orthorhombic HoFeC<sub>2</sub> (Amm2, no. 38) by DFT-PBEsol → ρ<sub>calc</sub> 8.77 g/cm3, formation energy with respect to competing phases 22 meV/atom, DOS at E<sub>F</sub> 0.55 per eV per atom
monoclinic Si<sub>2</sub>TeS (Pm, no. 6) by r²SCAN+rVV10 → average C<sub>abs</sub>/V of a small sphere in water (λ = 400–700 nm) 12.1 μm² per μm³
cubic Mg<sub>3</sub>CdS<sub>4</sub> (P-43m, no. 215) by strained cells' levels (r²SCAN, without spin-orbit coupling) → hole deformation potential 1.5 eV
triclinic Ca<sub>2</sub>La<sub>2</sub>MgTi<sub>3</sub>O<sub>12</sub> (P1, no. 1) by DFT-r2SCAN → calculated band gap 2.68 eV
orthorhombic SrAl<sub>2</sub>SiO<sub>3</sub>N<sub>2</sub> (P2<sub>1</sub>2<sub>1</sub>2<sub>1</sub>, no. 19) by DFT-HSE06 → magnetization M 0.00 μ_B/atom
orthorhombic YPdAu<sub>2</sub> (Pmmn, no. 59) by DFT-r2SCAN → E<sub>form</sub> -0.81 eV per atom
monoclinic Cu<sub>3</sub>MgFe<sub>2</sub>O<sub>8</sub> (C2/m, no. 12), temperature: 300 by DFT-HSE06 → fractional four-phonon scattering rate Γ<sub>4</sub>/Γ<sub>tot</sub> of heat-carrying phonons at 300 K from the HSE06 Boltzmann transport equation (BTE) 3.4 %, HSE06 BTE mean free path Λ<sub>50</sub> at 50% thermal conductivity accumulation at 300 K 115.8 nm
orthorhombic La<sub>3</sub>B<sub>2</sub>N<sub>4</sub> (Immm, no. 71) by r²SCAN, at 300 K with vibrations → phonon-corrected volume V at 300 K from the r2SCAN meta-GGA 14.40 Å³ per atom
Y3BiSe2 (P-3m1) by Eliashberg theory (on r²SCAN's linear response, with PBEsol's spin-orbit correction) → Sommerfeld coefficient γ (r2SCAN, SOC-corrected where applicable) 8.72 mJ/(mol K²), anisotropic Eliashberg Tc with the r2SCAN functional (incl. SOC correction, if any) 1.1 K, electron-phonon coupling constant 0.50, isotropic Eliashberg T<sub>c</sub> (r2SCAN, SOC-corrected where applicable) 0.9 K, defect-free London length λ<sub>L</sub> calculated with r2SCAN, including the spin-orbit correction if any 74 nm, r2SCAN superconducting coherence length in the clean limit, including any spin-orbit correction 533 nm
Bi4As3Se (Pm) by Ziman's formula (on r²SCAN's electron-phonon coupling, with PBEsol's spin-orbit correction) → r2SCAN phonon-limited temperature coefficient of resistivity α at 300 K with any correction for spin-orbit coupling 0.340 % per K
orthorhombic CuAlTeS (I2<sub>1</sub>2<sub>1</sub>2<sub>1</sub>, no. 24) by DFT-HSE06 → average volume per atom 22.9 Å³ per atom
tetragonal Ba<sub>2</sub>HfS<sub>4</sub> (I4/mmm, no. 139) by r²SCAN+rVV10 → B<sub>0</sub> 64 GPa